Computed values

surface reaction CH3CH(ads) + O(ads) → CH2CH(ads) + OH(ads) on Cu(111) by harmonic transition-state theory on rev-vdW-DF2 (remark: this method missed its lab check on barriers) => 200 °C forward rate constant per site at unit coverages, log10(k/s⁻¹) 7.1, 300 °C forward rate constant per site at unit coverages, log10(k/s⁻¹) 8.0, 400 °C forward rate constant per site at unit coverages, log10(k/s⁻¹) 8.7, log10(k_rev/s⁻¹) at 300 °C, per site at unit coverages 4.1
reaction Al(EtCp)(CH3)2* → Al(CH3)2* + (EtCp)* on Al/Ir-terminated IrAl(110) by harmonic transition-state theory on optB88-vdW//rev-vdW-DF2 (remark: the same calculation in rev-vdW-DF2 missed its lab check on barriers) => decadic logarithm of the forward rate coefficient in s⁻¹ at 200 °C 8.9, decadic logarithm of the forward rate coefficient in s⁻¹ at 300 °C 9.7, decadic logarithm of the forward rate coefficient in s⁻¹ at 400 °C 10.3, log10(k_rev/s⁻¹) at 300 °C, per site at unit coverages 8.3, log10 of the reactive uptake coefficient per gas-surface collision at T = 300 °C 0.0